First-principles data

- Hf3Sr4O10 (space group I4/mmm, tetragonal): DFT-r2SCAN energy of formation -3.64 eV per atom
- IrNi8 (space group I4/mmm): optB88-vdW (remark: doubtful: it includes the strain energy of another functional's geometry) energy of formation 0.01 eV per atom
- TiNbSe (space group P4/nmm): HSE06+D3(BJ) (remark: doubtful: it includes the strain energy of another functional's geometry) energy of formation -0.87 eV per atom
- ZnMg3CsPAs2 (space group Pmm2, orthorhombic), under biaxial strain of -1.5% in the (010) plane, other dimensions fixed: GAM computed band gap 1.11 eV